Computed values

Compound & Symmetry & System & experiment & Theory & Remark & Result \\
\hline
La-Pt compound LaPt & Cmcm & - & - & PBEsol & - & density of states N(E) averaged over approximately E$_{F}$ ± 0.2 eV 0.733 states/eV per atom; Fermi-surface average of v$_{F}$ 5.468 10⁵ m/s \\
titanium nickel silicide TiNiSi$_{4}$ & F222 & - & - & LAK & - & density of states N(E) averaged over approximately E$_{F}$ ± 0.2 eV 0.539 states/eV per atom \\
lead iron tin oxide PbFe$_{2}$SnO$_{6}$ & Fm$\bar{3}$m & - & - & r²SCAN+rVV10 & - & density of states N(E) averaged over approximately E$_{F}$ ± 0.2 eV 0.288 states/eV per atom; DOS spin polarization near E$_{F}$ 19.26 %; largest single-site spin moment (m$_{max}$) 3.336 μ_B \\
double perovskite La$_{2}$CrFeO$_{6}$ & R$\bar{3}$ & -3% uniaxial strain along [0001] & - & AM05 & not the ground state & density of states N(E) averaged over approximately E$_{F}$ ± 0.2 eV 0.664 states/eV per atom; DOS spin polarization near E$_{F}$ 14.99 %; largest single-site spin moment (m$_{max}$) 3.793 μ_B \\
B20 manganese monosilicide & P2$_{1}$3 & - & ordered moment = 0.4 μB (B20, for Mn, approximate, low-temperature helical phase) & rSCAN & - & density of states N(E) averaged over approximately E$_{F}$ ± 0.2 eV 0.281 states/eV per atom; DOS spin polarization near E$_{F}$ -51.44 %; largest single-site spin moment (m$_{max}$) 2.265 μ_B \\
LiNiAl2 & Fm-3m & - & - & optB88-vdW & - & density of states N(E) averaged over approximately E$_{F}$ ± 0.2 eV 0.248 states/eV per atom; Fermi-surface average of v$_{F}$ 9.420 10⁵ m/s \\
Hf-Zn compound HfZn$_{2}$ & Fd$\bar{3}$m & on the lattice of HfCo2 & - & PBE & - & density of states N(E) averaged over approximately E$_{F}$ ± 0.2 eV 1.004 states/eV per atom \\
rhombohedral BiFeO3 & R3c & +2% uniaxial strain along [0001] & unstrained BiFeO3 (perovskite, R3c): ordered moment = 3.7 μB (for Fe, neutron diffraction) & PBEsol & not the ground state & density of states N(E) averaged over approximately E$_{F}$ ± 0.2 eV 0.616 states/eV per atom; DOS spin polarization near E$_{F}$ -62.89 %; largest single-site spin moment (m$_{max}$) 2.853 μ_B \\